{"compound": "N substituting for O in a stack of monoclinic HfO2(010) sandwiched between W(110) electrodes with 5.6 extra O atoms/nm²", "system": "1.7 Å from the outermost electrode layer at interface 1, site with 2 Hf + 2 W nearest neighbours, areal density 9.4×10¹³ cm⁻²", "method": "r²SCAN", "remark": "one site in one model; not checked against measurements", "formation energy at the Fermi energy of the electrode, using N2 and O2 molecules as chemical potential references [eV]": 2.52}
{"compound": "monoclinic HfO2(001)/amorphous SiO2 stack", "system": "O atom (bonded to 4 Hf at 2.09 to 2.44 Å; 2.7 Å from the defect's centre; 2.5 Å into the monoclinic HfO2 from the interface) at an O vacancy (charge -2; 1.8 Å into the monoclinic HfO2 from the interface) in a stack", "method": "HSE", "remark": "one small model of the interface", "q_O (IAO, ground state) [e]": -0.74}
{"compound": "amorphous Ga-Zn oxide (Ga:Zn = 1:2)", "system": "Zn atom (neighbours O at 1.90, 1.98 and 2.10 Å; H at 1.68 Å; nearest metal Zn at 2.78 Å; 1.68 Å from the defect) at an O vacancy holding one H (charge 0; as H on metal; the missing O was bonded to 1 Ga and 3 Zn; nearest metals Ga at 2.0 Å, Zn at 2.0 Å, Zn at 2.3 Å, Zn at 2.6 Å and Ga at 3.5 Å)", "method": "HSE06 on r2SCAN geometries", "remark": "a learned potential made the glass; this form is never the stable one in HSE06", "s-projected atomic spin population (PAW sphere) [electrons]": 0.003, "p contribution to the atom's net spin in its projector augmented-wave (PAW) sphere [electrons]": 0.005, "local d spin magnetization in the PAW sphere [electrons]": 0.002}
{"compound": "perovskite-type CaHfO3", "system": "epitaxial (001) film at +1% misfit strain, P21/m symmetry, apc ≤ bpc, single-domain state at 0 K, strain held fixed", "method": "GGA-PBEsol", "remark": "not checked against measurements", "mean static relative permittivity": 35.3, "static out-of-plane permittivity": 24.5, "static dielectric constant along a": 29.7, "static κ along the b axis": 51.8, "static εr along c": 24.5}
{"compound": "gas-phase dissociative electron attachment e⁻ + GeF4(NHMe2) → GeF4⁻ + HNMe2", "method": "ωB97M-V//ωB97X-D3(BJ)", "remark": "not checked against measurements", "thermodynamic threshold energy at 0 K [eV]": -0.51}
{"compound": "monoclinic hafnium zirconate (HfZrO4)", "space_group": "Pc", "system": "O self-interstitial (O_i), polar orthorhombic phase, Hf and Zr in alternate (001) planes, charge -1, spin 1/2, about C1 symmetry, nucleus: O with 2 Hf at 2.06 to 2.15 Å and 1 Zr at 2.09 Å, 2.51 Å from the atom with the most spin", "method": "r2SCAN on HSE06 geometries", "remark": "this charge is never the stable one; in a test radical the isotropic part was over 25% off the all-electron value", "¹⁷O isotropic hyperfine coupling constant [MHz]": -6.49, "oxygen-17 anisotropic hyperfine constant b, defined by A∥ = a + 2b [MHz]": -5.41}
{"compound": "the aqueous equilibrium [Ni(H2O)6]²⁺ ⇌ [Ni(OH)(H2O)5]⁺ + H⁺", "method": "ωB97M-V/SMD//B3LYP-D4 with 12 explicit outer waters", "remark": "this method missed its lab check; the method's mean absolute error on like measurements is 1.6 log units", "dissociation constant (pKa, 25 °C)": 7.5, "standard molar Gibbs energy of reaction at 25 °C [kJ/mol]": 42.9}
{"compound": "AlMe2Cl adsorbed on the bare RuAl(110) surface", "system": "molecular adsorption, coverage 1.00 nm⁻²", "method": "r2SCAN+rVV10", "remark": "this method missed its lab check; at best metastable, as a reacted form is lower in r2SCAN+rVV10", "E_ads (vs. ½ [AlMe2Cl]2) [eV]": -1.50}